Calculated properties

We ran BLYP on In₃Pd₂ [P3̄m1, no. 164] (uniaxially strained by -2.4% along [0001]) and found that its density of states within about 0.2 eV of the Fermi energy is 0.319 states/eV per atom, its elastic strain energy is 3.611 meV per atom and its uniaxial stress σ (positive in tension) is -2.041 GPa.

We ran OFR2 on Ni2AuAg3 [P4/mmm] and found that its density of states within about 0.2 eV of the Fermi energy is 0.925 states/eV per atom, its spin polarisation in the vicinity of the Fermi level is -44.11 % and its highest spin magnetic moment among all atomic sites is 0.236 μB.

We ran TM on Ag₃Ru₃MoW [Amm2, no. 38] and found that its density of states within about 0.2 eV of the Fermi energy is 0.656 states/eV per atom.

When ordered Si₀.₅Ge₀.₂₅Sn₀.₂₅ [R3m, no. 160] ((0001)-plane biaxial strain: +2.4%) is calculated with PBEsol, the density of states within about 0.2 eV of the Fermi energy is 0.051 states/eV per atom, the elastic strain energy is 11.68 meV per atom and the avg. in-plane stress (+ = tension) is 3.286 GPa.

When Zn₅Mg [P6̄m2, no. 187] (at the lattice parameters of MgAl₅) is calculated with r2SCAN+rVV10, the density of states within about 0.2 eV of the Fermi energy is 0.280 states/eV per atom.

We ran optB88-vdW on TiZrTaSe6 [P3m1] (+0.75% biaxial strain in the (0001) plane) and found that its density of states within about 0.2 eV of the Fermi energy is 0.409 states/eV per atom.

We ran N12 on L10 CuAu [P4/mmm, no. 123] (uniaxially strained by -2.4% along [001]) and found that its density of states within about 0.2 eV of the Fermi energy is 0.290 states/eV per atom.

We ran rev-vdW-DF2 on Pt₂ZrSe₆ [P3̄m1, no. 164] and found that its density of states within about 0.2 eV of the Fermi energy is 0.130 states/eV per atom.